Simulation summary

## amorphous SiO2 with 4.1 OH per nm², carrying the product of Ru(chd)(CO)3 → Ru(chd)(CO)2* + CO, H2 adsorbed, 1.45 nm² slab cell, gas phase at 10 Pa
transition-state theory on optB88-vdW//r2SCAN+rVV10 results
remark: not checked against measurements; one patch of a glass that a learned potential made; the precursor's own reaction is doubtful; the slab has a lower form
log10(θ) at adsorption-desorption equilibrium for the intact molecule, 250 °C, reactions ignored: -7.3

## amorphous Si<sub>3</sub>N<sub>4</sub>, surface groups: 4.3 NH<sub>2</sub>/nm² + 4.3 NH/nm², MoO2Br2 adsorbed on a full inhibitor layer of acetylacetone (enol) (bound by Hacac + NH2* → C5H7O2* + NH3; 3.4 per nm²), 1.16 nm² slab cell, gas phase at 10 Pa
transition-state theory on optB88-vdW//r2SCAN+rVV10 results
remark: not checked against measurements; one patch of a glass that a learned potential made; the slab has a lower form; with estimated vibrations
log10(θ) at adsorption-desorption equilibrium for the intact molecule, 400 °C, reactions ignored: -6.0